Computed values

Formula, Space group, Case, Method, Direction-averaged lattice contribution to the thermal conductivity at 300 K from Boltzmann transport theory at the r2SCAN level [W/(m·K)], Lowest directional κL at 300 K (r2SCAN) [W/(m·K)], "κL,max/κL,min (r2SCAN, 300 K)", "Mean phonon Γ/ω (r2SCAN, 300 K) [%]", Fractional contribution of intermode tunnelling to κph at T = 300 K from the phonon Boltzmann equation in r2SCAN [%]
GaB2P3O12, I-4, temperature: 300, Boltzmann equation in r2SCAN, 7.79, 4.35, 2.2, 1.3, 5